BaSrBiF2(100) surface in I4mm, 4.1 Å thick layer by DFT (LDA) (remark: doubtful) => DOS within ~0.2 eV of EF 0.491 states/eV per atom
V3GaC(110) surface in Cmcm, 8.5 Å thick layer by DFT-HSE06 => DOS within ~0.2 eV of EF 0.369 states/eV per atom
PdCuSn2(11-20) surface in P-3m1, 8.2 Å thick layer by DFT-HSE06 => DOS within ~0.2 eV of EF 0.394 states/eV per atom
FeAl6Ge2 in P-62m, (10-10) surface, 11.7 Å film by DFT-r2SCAN => DOS within ~0.2 eV of EF 0.231 states/eV per atom
ZrTiSi(001) surface in I4/mmm, 14.7 Å thick layer by HSE12s => DOS within ~0.2 eV of EF 0.776 states/eV per atom
MgScHfFe(110) surface in P4mm, 10.8 Å thick layer by HSE12+SOC => DOS within ~0.2 eV of EF 0.314 states/eV per atom
Ti2Se(001) surface in C2/m, 9.1 Å thick layer by DFT-HSE06 => DOS within ~0.2 eV of EF 0.450 states/eV per atom
TaRu3(0001) surface in P63/mmc, 8.7 Å thick layer by DFT-r2SCAN (remark: doubtful) => DOS within ~0.2 eV of EF 0.908 states/eV per atom
In2Sn5 in Immm, (100) surface, 8.4 Å film by HSEsol => DOS within ~0.2 eV of EF 0.388 states/eV per atom
Mo2C (molybdenum hemicarbide) in Pnnm, (010) surface plane, 13.0 Å thick layer by r²SCAN+SOC => DOS within ~0.2 eV of EF 0.620 states/eV per atom
IrCo, (010) slab, approximately 8 Å in thickness, {0001}-oriented in the parent hexagonal frame, ruthenium in place of the outermost cobalt by DFT-HSE06 (remark: doubtful) => DOS within ~0.2 eV of EF 0.616 states/eV per atom, largest local magnetic moment (spin contribution) 2.282 μ_B
TaAu5(100) surface in C2/m, 17.9 Å thick layer by DFT-r2SCAN => DOS within ~0.2 eV of EF 0.423 states/eV per atom
V3W3Cr2 in Immm by DFT-r2SCAN => DOS within ~0.2 eV of EF 0.573 states/eV per atom
Ba5Ca(110) surface in Amm2, 9.1 Å thick layer by DFT-r2SCAN => DOS within ~0.2 eV of EF 1.557 states/eV per atom
PtPb2(100) surface in I4/mcm, 7.0 Å thick layer by rev-vdW-DF2 (remark: doubtful) => DOS within ~0.2 eV of EF 0.406 states/eV per atom
YTi2Ir2, (100) slab, ~8 Å thick, indexed on the ordered crystal's axes by DFT-HSE06 => DOS within ~0.2 eV of EF 0.842 states/eV per atom
MnCuGa, (11-20) slab, about 8 Å thick, with lithium in place of the outermost copper by DFT-PBEsol => DOS within ~0.2 eV of EF 0.739 states/eV per atom, spin polarization P close to the Fermi level -55.61 %, largest local magnetic moment (spin contribution) 3.144 μ_B
CrCo3(111) surface in Pm-3m, 4.0 Å thick layer by DFT-PBEsol (remark: doubtful) => DOS within ~0.2 eV of EF 1.139 states/eV per atom, spin polarization P close to the Fermi level -62.26 %, largest local magnetic moment (spin contribution) 1.544 μ_B
MgAg3In3(10-11) surface in R-3, 12.7 Å thick layer by DFT-r2SCAN => DOS within ~0.2 eV of EF 0.349 states/eV per atom
ScPdSi(001) surface in Pnma, 3.7 Å thick layer by DFT-PBEsol => DOS within ~0.2 eV of EF 0.710 states/eV per atom
Mg5Y in P4/mmm by r²SCAN+D3(BJ) (remark: doubtful) => DOS within ~0.2 eV of EF 0.480 states/eV per atom
BaLaFeO4 in I4mm by DFT-PBEsol => DOS within ~0.2 eV of EF 0.303 states/eV per atom, spin polarization P close to the Fermi level -71.00 %, largest local magnetic moment (spin contribution) 2.782 μ_B
RuIr4Co3(110) surface in P4/mmm, 3.7 Å thick layer by N12 => DOS within ~0.2 eV of EF 1.991 states/eV per atom, spin polarization P close to the Fermi level -14.59 %, largest local magnetic moment (spin contribution) 1.515 μ_B
LaNi4Ge2(101) surface in I4/mcm, 5.2 Å thick layer by DFT-HSE06 => DOS within ~0.2 eV of EF 0.416 states/eV per atom